[TASK] YThO2N (space group P3m1, #156): calculated TASK band gap indirectness (E_dir − E_g) = 0.21 eV
[a photodiode's simulation (drift-diffusion, with HSE06's gap and AMSET on r2SCAN's bands)] PbGa2O5 (space group Cmcm, #63), wavelength: 355, thickness: 2000, diameter: 80, bias: 5, gap: HSE06, bands: semilocal: photodiode 3 dB bandwidth = 3.62 GHz, QE at 355 nm = 100 %, product of 3 dB bandwidth and QE = 3.62 GHz, J_sat = 962.5 A/cm²
[HSE06, of the electrons alone, at long wavelengths] Sc(C2H3O2)(OCN)F (space group P1): birefringence = 0.163, RI = 1.490
[DFT (r2SCAN)] CaY2O4 (space group Fd-3m, #227): formation energy per atom = -3.63 eV atom⁻¹